formula; theory; remark; result
orthorhombic Co2Si(001)/hexagonal AlN(11-20) interface; r2SCAN+rVV10; this method failed a lab check: work of separation; ideal work of separation (W_sep) 2.18 J/m^2
cubic Ge(110)/tetragonal AlGaAs2(100) [zincblende (110)] junction; HSE06; not checked against measurements; "barrier height for holes going from the film to the substrate 0.93 eV; barrier height for electrons going from the substrate to the film -0.12 eV"